{"formula": "BAlN2", "sg": "P3m1", "xc": "GW (G0W0 from PBE)", "computed VBM–CBM gap [eV]": 5.63}
{"formula": "AlGa3O6", "sg": "R3", "case": "+1.5% biaxial strain in the (0001) plane", "xc": "GFN1-xTB (tight binding)", "energy difference ΔE with respect to the unstrained lattice [meV atom⁻¹]": 4.224, "mean in-plane stress σ_∥ (positive = tensile) [GPa]": 4.307}